Compound & System & Method & Remark & Result \\
\hline
($\bar{1}$11)-oriented monoclinic HfO$_2$ after surface hydroxylation (2.3 × 10¹⁴ terminal and 2.3 × 10¹⁴ bridging OH groups/cm²) & surface O atom (bonded to Hf, and to Si of the adsorbate; accepting an H bond from O; level with the adsorbate-free surface's top heavy atom) beside the adsorbed product of the step O-H* + SiH3(NSi2H6) → O-SiH3* + disilazane, areal coverage of 0.76 per square nanometer & PBEsol ΔSCF on r2SCAN+rVV10 geometries & its lab check passed, but had no case like this; the product may have lower forms & E$_B$(O 1s) (adsorbate-free surface E$_{vac}$ = 0, calibrated to one experimental line) 535.46 eV; E$_B$(O 1s) − E$_B$(substrate O 1s) 0.11 eV \\
α-cristobalite SiO2(101) with 4.9 single silanols per nm² & surface O atom (bonded to H and Si, and to Ga of the adsorbate; donating an H bond to O; 0.1 Å below the adsorbate-free surface's top heavy atom) beside the adsorbed product of the step O-GaCl2* + Sb(SiMe3)3 → O-GaCl(Sb(SiMe3)2)* + SiMe3Cl (earlier: GaCl3 monomer binds at O-H and loses Cl as HCl), coverage 0.61 per nm² & r2SCAN ΔSCF on r2SCAN+rVV10 geometries & its lab check passed, but had no case like this; the product may have lower forms; less sure, as electrons probably drifted into a level that the hole pulls down & E$_B$(O 1s) (adsorbate-free surface E$_{vac}$ = 0, calibrated to one experimental line) 539.19 eV; E$_B$(O 1s) − E$_B$(substrate O 1s) 1.22 eV; final-state (screening) contribution to the O 1s binding energy shift from the substrate line -0.18 eV \\
clean monoclinic ZrO$_2$($\bar{1}$11) surface & surface O atom (bonded to 2 Zr, and to C of the adsorbate; level with the adsorbate-free surface's top heavy atom) beside intact adsorbed CF3COOH, areal coverage of 0.75 per square nanometer & HSE06 ΔSCF on r2SCAN+rVV10 geometries & its lab check passed, but had no case like this; at best metastable, as a reacted form is lower; a bond of the surface opens & E$_B$(O 1s) (adsorbate-free surface E$_{vac}$ = 0, calibrated to one experimental line) 536.87 eV; E$_B$(O 1s) − E$_B$(substrate O 1s) 1.70 eV \\
amorphous InGaZnO$_4$ with a surface OH density of 6.9 nm⁻² & surface O atom (bonded to Ga, and to Ga of the adsorbate; accepting an H bond from O; 0.6 Å below the adsorbate-free surface's top heavy atom) beside the adsorbed product of the step O-Ga(NMe2)2* + H2O → O-Ga(NMe2)(OH)* + HNMe2 (earlier: Ga(NMe2)3 monomer binds at O-H and loses NMe2 as HNMe2), areal coverage of 0.86 per square nanometer & PBEsol ΔSCF on r2SCAN+rVV10 geometries & its lab check passed, but had no case like this; one small patch, and a learned potential made the glass; the surface is metastable, as it has a lower form; the product may have lower forms & E$_B$(O 1s) (adsorbate-free surface E$_{vac}$ = 0, calibrated to one experimental line) 535.06 eV; E$_B$(O 1s) − E$_B$(substrate O 1s) 0.41 eV \\
hydroxylated (010) surface of β-Ga$_2$O$_3$ with OH densities of 5.8 nm⁻² (terminal) and 5.8 nm⁻² (bridging) & surface O atom (bonded to H, and to Sn of the adsorbate; accepting an H bond from O; 0.5 Å above the adsorbate-free surface's top heavy atom) beside the adsorbed product of the step O-Sn(NMe2)3* + H2O → O-Sn(NMe2)2(OH)* + HNMe2 (earlier: Sn(NMe2)4 binds at O-H and loses NMe2 as HNMe2), areal coverage of 0.73 per square nanometer & HSE06 ΔSCF on r2SCAN+rVV10 geometries & its lab check passed, but had no case like this; the product may have lower forms & E$_B$(O 1s) (adsorbate-free surface E$_{vac}$ = 0, calibrated to one experimental line) 536.64 eV; E$_B$(O 1s) − E$_B$(substrate O 1s) 0.89 eV \\